crystal & space group & method & remark & formation enthalpy [eV/atom] \\
\hline
ZrWSi & No. 46 & r²SCAN & - & -0.42 \\
Mn$_6$AlGaN$_2$ & No. 225 & PET-OMat-S (machine-learned potential) & - & -0.38 \\
Tl$_2$YbCl$_4$ & No. 139 & r²SCAN & - & -1.78 \\
Mn$_3$Pb & No. 194 & optB86b-vdW & doubtful: it includes the strain energy of another functional's geometry & 0.42 \\
GeBi$_2$SeTe$_3$ & No. 160 & HSE & doubtful: it includes the strain energy of another functional's geometry & -0.20 \\
BaIrNiCu & No. 160 & mBEEF & - & -0.11 \\
Ba4Au & Pm-3m & SevenNet-0 (machine-learned potential) & - & -0.28 \\
ScTa$_2$Al$_4$ & No. 139 & SevenNet-0 (machine-learned potential) & - & -0.34 \\